First-principles data

Ni4GeSi3 [Pm, no. 6], (001) plane strained biaxially by +2%; GGA-PBEsol; average DOS within approximately ±0.2 eV of the Fermi level: 0.272 states/eV per atom
RhCo2 intermetallic [C2/m, no. 12]; GGA-PBE; average DOS within approximately ±0.2 eV of the Fermi level: 1.372 states/eV per atom; spin polarization P close to the Fermi level: -43.91 %; maximum local spin moment: 1.860 μ_B
AgBSi [P63/mmc, no. 194], under an applied pressure of 10 GPa; GGA-PBE; average DOS within approximately ±0.2 eV of the Fermi level: 0.141 states/eV per atom
AuIn3 intermetallic [Immm, no. 71], keeping the CuIn3 lattice; r²SCAN+rVV10; average DOS within approximately ±0.2 eV of the Fermi level: 0.335 states/eV per atom
cubic rhenium(VI) oxide [Pm-3m, no. 221], (110) plane strained biaxially by +1%; TPSS (remark: doubtful); average DOS within approximately ±0.2 eV of the Fermi level: 0.230 states/eV per atom
Ta2Nb3C2N3 [Amm2, no. 38], (001) in-plane biaxial strain of +3.6%, no out-of-plane cell relaxation; r²SCAN; average DOS within approximately ±0.2 eV of the Fermi level: 0.528 states/eV per atom; E(ε) − E(0): 66.33 meV per atom; average in-plane normal stress (+ tensile, − compressive): 24.72 GPa
D022 NbPd3 [I4/mmm]; SCAN; average DOS within approximately ±0.2 eV of the Fermi level: 0.434 states/eV per atom; average Fermi velocity: 4.825 10⁵ m/s
Ir7Pt intermetallic [Cmmm, no. 65], (010) plane strained biaxially by -2.4%; GGA-PBEsol; average DOS within approximately ±0.2 eV of the Fermi level: 0.925 states/eV per atom; E(ε) − E(0): 35.24 meV per atom; average in-plane normal stress (+ tensile, − compressive): -17.53 GPa